With MACE-MPA-0 (machine-learned potential), we obtain for rhombohedral AsHgP (space group R3m, no. 160) (remark: doubtful: it relaxed to a cell whose proportions differ from the given one's by over 8%) an E_form of 0.04 eV atom⁻¹.
Calculations on AuN2Te (space group P-1) with LDA yield an E_form of 0.03 eV atom⁻¹.
Calculations on MgCd4S5 (space group Imm2) with PET-OMat-S (machine-learned potential) yield an E_form of -0.80 eV atom⁻¹.
Calculations on monoclinic Hg2MgS4Sn (space group Cm, no. 8) with SevenNet-l3i5 (machine-learned potential) yield an E_form of -0.44 eV atom⁻¹.